DFT results

NiFe₅ (Cmmm), +1% [100] uniaxial strain
functional: DFT (PBEsol)
total magnetic moment per atom: 1.92 μB per atom

ZnCuO₂ (R3m)
functional: DFT (PBEsol)
E_f: -0.94 eV/atom

ZrSiS (P4/nmm), biaxial ε_∥ = -0.5%, (001) plane
functional: DFT (LDA)
lowest zone-center optical phonon frequency (negative if imaginary): 137.3 1/cm

WCrTe4 (P-6m2), +2.4% biaxial strain in the (0001) plane, other dimensions held
functional: rev-vdW-DF2
mean NN distance: 2.733 angstrom
minimum first-shell coordination distance d_min of W: 2.763 angstrom
longest W bond length in the first coordination shell: 2.763 angstrom

AlNiTiCo (Pmmm), lattice fixed to that of CoPtNiAl
functional: DFT (PBE)
calculated band gap: 0.00 eV

W₃NbSi₈ (Immm)
functional: DFT (PBE)
E_f: -0.37 eV/atom

Pd₂GeSi (P2₁/m)
functional: DFT (PBEsol)
V/N: 15.2 Å³/atom

Ni₂PbO₃ (Cmmm)
functional: MACE-MPA-0 (machine-learned potential)
remark: doubtful: it relaxed to a cell whose proportions differ from the given one's by over 8%; without LO-TO splitting
highest Γ-point phonon frequency: 439 1/cm

Fe2Co3Ni3 (Pmmm), -2.4% uniaxial strain along [100]
functional: DFT (PBE)
longest Fe bond length in the first coordination shell: 2.535 angstrom
average transverse strain: 1.022 %

AlInSbAs (Pmm2)
functional: DFT (PBE)
polycrystalline shear modulus in the Voigt-Reuss-Hill approximation: 26.58 GPa
E_VRH: 67.41 GPa
Hill-averaged Poisson ratio: 0.268
Vickers hardness H_V from an empirical formula: 4.014 GPa
longitudinal sound speed in the polycrystalline material: 4.208 km/s
S-wave velocity of the polycrystalline material: 2.369 km/s

TiSnEu₂O₆ (P4/mmm)
functional: DFT (PBEsol)
V/N: 12.5 Å³/atom

AlGaNP (P3m1), biaxial ε_∥ = +1%, (0001) plane
functional: DFT (LDA)
remark: without LO-TO splitting
highest Γ-point phonon frequency: 555 1/cm

rock-salt GeS (Fm3̄m)
functional: DFT (PBE)
compression modulus: 64 GPa
observed: GeS (alpha-SnS type, Pnma): bulk modulus 40.7 GPa

RhPtCu2Al8 (C222)
functional: MACE-MPA-0 (machine-learned potential)
remark: without LO-TO splitting
highest Γ-point phonon frequency: 334 1/cm

InGaAlSb3 (Cm)
functional: DFT (r2SCAN)
directional harmonic mean hole mass ⟨1/m_h*⟩⁻¹: 0.101 mₑ
polycrystalline shear modulus in the Voigt-Reuss-Hill approximation: 29.33 GPa
E_VRH: 73.74 GPa
Hill-averaged Poisson ratio: 0.257
Vickers hardness H_V from an empirical formula: 4.429 GPa

SnCu₂Ag (Pmm2), -2.25% [001] uniaxial strain, lateral dimensions fixed
functional: DFT (PBEsol)
mean NN distance: 2.703 angstrom
minimum first-shell coordination distance d_min of Ag: 2.678 angstrom
longest Ag bond length in the first coordination shell: 2.942 angstrom

Al₂PAs (Cm)
functional: PW91
remark: doubtful
electron effective mass m*: 0.32 mₑ

ZnAl (P4/mmm)
functional: DFT (PBE)
V/N: 16.4 Å³/atom

L1₀-ordered AgAu, biaxial ε_∥ = -0.5%, (100) plane
functional: EAM (force field)
strain energy per atom: 0.505 meV atom⁻¹
mean in-plane normal stress in the tension-positive convention: -0.969 GPa

Ti₂YLuO₆ (P4/mmm)
functional: DFT (PBE)
lowest zone-center optical phonon frequency (negative if imaginary): -126.8 1/cm

LiCaInF6 (P-31c), on the lattice of LiCaGaF6
functional: DFT (PBE)
ε(0): 7.4

LiInPCl (P2/m), at 3 GPa
functional: DFT (PBEsol)
remark: doubtful
density of states within about 0.4 eV of the Fermi energy: 0.195 states/eV per atom

WTeO₆ (P4mm)
functional: HSE06@PBE
calculated band gap: 1.88 eV

Ti₄N₄SO (Cm)
functional: DFT (r2SCAN)
calculated band gap: 2.05 eV